Calculated properties

Ba2LaLuPd4P4 in C2/m was studied in PBEsol, where its bulk modulus B equals 94 GPa. Within HSE06, FeKO3 in R3, rhombohedral is found to have a magnetic moment of 0.0 Bohr magnetons per atom. Within r²SCAN+D3(BJ), Ti3Se5Te in P3m1 is found to have a volumetric mass density of 5.417 g/cm³, an average nearest-neighbor distance of 2.568 Å, a unit-cell edge length a of 3.565 Å, a unit-cell parameter c of 18.55 Å and a mean distance between the titanium site and the 6 closest atoms of 2.582 Å. Within PBEsol, Rb2Sb2STe3 in P1, triclinic is found to have a me* of 0.52 m_e.